DFT results

Q: What does transition-state theory on optB88-vdW//r2SCAN+rVV10 give for the reaction O-H* + HfCl4 → O-HfCl3* + HCl at a full inhibitor layer of 1-hexyne (bound by BuCCH + OH* → C6H9* + H2O; 5.0 per nm²), less one molecule per cell, on amorphous HfO<sub>2</sub> with 6.7 OH per 100 Å² of surface (10 Pa gas pressure, 1.19 nm² cell) (remark: not checked against measurements; from a constrained structure, not a true saddle; one patch of a glass that a learned potential made; the true top may be higher; with estimated vibrations)?
A: The Arrhenius parameter E<sub>a</sub> for the rate constant from the adsorbed state at 250 °C is 0.40 eV, the log10(k/s⁻¹) from the adsorbed state at 250 °C is 7.5 and the decadic logarithm of the reaction probability per incident molecule at 250 °C is -2.5.

Q: What does transition-state theory on rev-vdW-DF2//r2SCAN+rVV10 give for the reaction N-H* + MoOCl4 → N-MoOCl3* + HCl on (101)-oriented α-cristobalite SiO<sub>2</sub> capped with 4.9 NH<sub>2</sub> per nm² of surface (10 Pa gas pressure, 1.63 nm² cell) (remark: this method missed its lab check on sticking probabilities; the slab has a lower form; the surface is metastable, as it has a lower form)?
A: The Arrhenius parameter E<sub>a</sub> for the rate constant from the adsorbed state at 250 °C is 0.66 eV, the log10(k/s⁻¹) from the adsorbed state at 250 °C is 5.8 and the decadic logarithm of the reaction probability per incident molecule at 250 °C is -2.6.

Task: estimate the transition-state theory on rev-vdW-DF2//r2SCAN+rVV10 result for the reaction C6H4N3* + H2 → benzotriazole + H* at a full inhibitor layer of benzotriazole (bound by benzotriazole → C6H4N3* + ½ H2; 5.0 per nm²) on clean (100)-oriented TiN surface (10 Pa gas pressure, 1.78 nm² cell) (remark: r2SCAN+rVV10 missed its lab check on layers' densities and losses).
Answer: Arrhenius parameter E<sub>a</sub> for the rate constant from the adsorbed state at 250 °C 0.44 eV, log10(k/s⁻¹) from the adsorbed state at 250 °C 7.9, log10(k_−1/s⁻¹) for the reverse step at 250 °C 9.6, k<sub>B</sub> T² d ln k<sub>des</sub>/dT for the gaseous product at 250 °C 1.60 eV, log10 k in s⁻¹ for the product desorption step at 250 °C 3.7 and decadic logarithm of the reaction probability per incident molecule at 250 °C -12.7

Task: estimate the transition-state theory on rev-vdW-DF2//r2SCAN+rVV10 result for the reaction Mo(cht)(CO)3 → C10H7MoO3* + H* (by C-H scission; Mo(cht)(CO)3 = tricarbonyl(cycloheptatriene)molybdenum) at a full inhibitor layer of 3-hexyne (bound by hexyne → C6H9* + ½ H2; 3.4 per nm²) on bare W(110) (1.48 nm² cell, gas at 10 Pa) (remark: not checked against measurements; from a constrained structure, not a true saddle; the top may be a constrained point on the way into the layer; with estimated vibrations).
Answer: Arrhenius parameter E<sub>a</sub> for the rate constant from the adsorbed state at 250 °C 2.84 eV, log10(k/s⁻¹) from the adsorbed state at 250 °C -18.0, log10(k_−1/s⁻¹) for the reverse step at 250 °C 8.7 and decadic logarithm of the reaction probability per incident molecule at 250 °C -32.0